DFT results

1. gas-phase reaction Fe(OAc)2 → Fe(OAc) + OAc: PBE0-D3(BJ) length of the Fe-O bond to the dissociating ligand before dissociation 2.051 Å, summed Wiberg-Mayer bond order to the departing ligand 0.55, Q_Bader(L), L = leaving ligand, reactant geometry -0.72 e, electronic dissociation energy to unrelaxed fragments 474 kJ mol⁻¹